DFT results

## Cd2ZnSeSTe (Pmm2), 1/1 superlattice
DFT-PBE results
electron effective mass: 0.07 m_0

## Cd2Zn2SeTe3 (Pmm2)
LDA (VWN) results
calculated bandgap: 0.4 eV

## BaSrZr2O6 (P4/mmm)
MACE-MPA-0+D3(BJ) (machine-learned potential) results
heat of formation: -3.5 eV per atom

## SnSb2Te4, sheet
DFT (LDA) results
E_vac − E_VBM: 5.3 eV